| formula | symmetry | functional | formation energy from the elements [eV per atom] |
|---|---|---|---|
| ScPdNS | P4/mmm | RPA@r2SCAN | -0.84 |